Calculated properties

We ran rev-vdW-DF2 on the Ni(CH2CHCH2) adsorbate on the Al/Ni-terminated NiAl(110) facet and found that its shortest bond from adsorbate Ni to surface Ni is 2.35 Å, its shortest bond from adsorbate Ni to surface Al is 2.46 Å, its longest Ni-C bond length within the adsorbate is 2.07 Å, its longest C-H bond length within the adsorbate is 1.10 Å and its C-C bond length within the adsorbate is 1.41 Å.